DFT results

compound; symmetry; system; method; ΔE_f [eV]
Ga4As3N; P-43m, cubic; neutral Ga-site vacancy (VGa), Ga-rich conditions; r²SCAN; 2.7